Simulation summary

Task: estimate the RPBE//r2SCAN+rVV10 result for the removal of one surface atom as SiF4(g) on initially bare Si(100), with buckled dimers (p(2×2)), after adsorbing 6.8 F per nm² (1.18 nm² cell) (remark: not checked against measurements; an upper bound).
Answer: energy required for removal at the least strongly held site found, any ligands being taken from the surface 3.32 eV